Simulation summary

Crystal & Space group & System & Theory & Remark & C$_{Q}$(⁶⁷Zn) [MHz] & Spin density integrated over the atom's Voronoi cell [electrons] \\
\hline
InGaZnO4 & P2/m & vacancy of In next to interstitial H, Ga and Zn ordered in rows, charge -1, spin 1/2, on the In site with 6 O at a mean 2.19 Å, about Cs symmetry, nucleus: Zn with 5 O at 1.97 to 2.20 Å, 2.02 Å from the atom with the most spin & r2SCAN on HSE06 geometries & - & -11.2 & 0.025 \\
diamond cubic Si & Fd-3m & interstitial Zn, charge +1, spin 1/2, about Td symmetry, nucleus: Zn with 10 Si at 2.47 to 2.77 Å, part of the defect and with the most spin & r2SCAN on HSE06 geometries & probably depends on the cell's size & 0.00 & 0.182 \\
wurtzite zinc oxide & P6$_{3}$mc & O vacancy neighboring a Zn vacancy, charge +2, spin 1, about Cs symmetry, nucleus: Zn with 4 O at 1.94 to 2.01 Å, 2.01 Å from the atom with the most spin, mean of 2 alike, the higher in isotropic coupling's size of 2 such & DD-PBE0 on HSE06 geometries & - & 16.7 & 0.010 \\